crystal, space group, functional, remark, result
Sc₂S₃, R3̄m, HSE06+D3, -, volume 23 Å3/atom
TlYbSe2, P63/mmc, LAK, 4f levels left out, computed Eg^dir 2.861 eV
MgAlInHfO6, R3, EV93, -, harmonic average of the effective mass of holes over crystal directions 3.121 m_e
CuAlSiO₄, I4̄, PBEsol, -, harmonic average of the effective mass of holes over crystal directions 6.884 m_e; GH 37.14 GPa; isotropic Young's modulus in the Voigt–Reuss–Hill (VRH) scheme 98.61 GPa; C11 124.9 GPa; C12 60.80 GPa